Q: What does N12 give for Y2RuCo3 (R-3m)?
A: The density of states N(E) averaged over approximately EF ± 0.2 eV is 1.180 states/eV per atom, the near-EF spin polarization is -25.30 % and the maximum local spin moment is 0.556 μ_B.

Q: What does HSE06+BSE give for Ba2AuO2F (R-3m, #166)?
A: The binding energy of the lowest zero-momentum exciton is 0.987 eV, the lowest bright exciton energy is 2.656 eV and the n at 589 nm including e–h interaction is 2.041.

Task: estimate the r2SCAN result for Sr2RhCoSi2 (P-4m2, #115).
Answer: E_f -0.63 eV/atom

Task: estimate the PBEsol result for CoPd3Ge2Si2 (P4mm, #99).
Answer: V/N 13.9 Å³/atom

Q: What does HLE17 give for Ba5N2SeS (Cm, #8) (constrained to the Sr5N2SeS lattice)?
A: The electron effective mass is 0.63 m₀.

Task: estimate the r²SCAN+D3(BJ) result for TiSe2 (P63mc, #186) ((0001) plane strained biaxially by -1.6%).
Answer: strain perpendicular to the (0001) plane 0.859 %

Task: estimate the rMS-RPBEl result for TiMnFe2Ir2Al2 (I-4, #82).
Answer: net magnetization 0.39 μB/atom

Q: What does vdW-DF-cx give for VRuFe2 (P4/mmm)?
A: The density of states N(E) averaged over approximately EF ± 0.2 eV is 1.057 states/eV per atom, the Fermi velocity averaged over the Fermi surface is 3.746 10⁵ m/s, the near-EF spin polarization is -22.33 % and the maximum local spin moment is 1.269 μ_B.